Calculations on the (010) surface plane of orthorhombic TiPdSi2 (space group #26) (9.5 Å thin film) with PBEsol yield a mean nearest-neighbour distance of 2.418 angstrom, a film thickness (nucleus to nucleus) of 8.833 angstrom and a shortest interatomic distance of 2.348 angstrom.